Computed values

Ga3Al3PSb5 (P3m1), neutral Sb vacancy (site 1 of 5), 36-atom cell, from the pure elements by LDA (remark: doubtful) → formation energy 2.76 eV
ordered Hf₀.₇₅Ti₀.₂₅S₂ (P3̄m1) by PBE+D3(BJ) → calculated density 5.625 g/cc, mean NN distance 2.480 angstrom, cell length a 7.089 angstrom, c 5.695 angstrom, average distance between Hf and its 6 nearest neighbours 2.526 angstrom, average distance between Ti and its 6 nearest neighbours 2.448 angstrom
ordered Hf₀.₅Zr₀.₅Se₀.₅S₀.₅Te, 2D form by r²SCAN → computed band-gap energy 0.00 eV
pyrite-type PtP₂, (001) surface, 11.4 Å film by GGA-PBEsol → electron affinity χ 5.20 eV
VO₂, (100)-oriented slab, about 11 Å thick, with Se for the outermost O by LDA → E_vac − EF 5.23 eV
ordered Sn₀.₂₅Ge₀.₂₅Si₀.₅O₂ (Pm), substitutional Bi impurity at the Sn site (Bi_Sn), 1 in 4 by LDA (remark: doubtful: the moment doesn't fit the electron count, so bands are partly filled on this k-mesh) → total magnetic moment per cell 0.889 Bohr magnetons, largest atomic spin magnetic moment 0.180 Bohr magnetons
Ge₂Si (P3m1), neutral Ge vacancy (V_Ge) (site 7 of 8), 36-atom cell, Si-rich by GGA-PBE → formation energy 3.06 eV
rocksalt PbSe (Fm3̄m), (110) surface, 13.2 Å film by HSE → ionization energy 5.06 eV